Within LC-ωPBE-D3(BJ)/SMD//B3LYP-D4, the reaction of H<sub>3</sub>O⁺(aq) with the SiGe model cluster SiH<sub>3</sub>-GeH<sub>3</sub> that hydrolyzes the Si–Ge bond (with 3 extra water molecules treated explicitly, 1 mol L⁻¹ etchant, direct pathway involving no adduct) (remark: this method missed its lab check; the change with temperature is unreliable; probably too high, as the hydronium must stay beside the bond; ωB97M-V's barriers for Ge and SiGe are far above those from measured etch rates) is found to have a log10 of the per-bond transition state theory rate in s⁻¹ at 80 °C in 1 M etchant of -14.0 and a log10 of the per-bond transition state theory rate in s⁻¹ at 160 °C in 1 M etchant of -10.7.

Within HSE06 on r2SCAN geometries, an O atom (bonded to 2 In, 1 Ga and 1 Zn at 1.96 to 2.25 Å) in amorphous 2:1:3 indium-gallium-zinc oxide (no defects, quench #3) (remark: such values missed their lab check; a learned potential made the glass) is found to have a ¹⁷O quadrupole coupling C_Q (eQV_zz/h) of 1.71 MHz.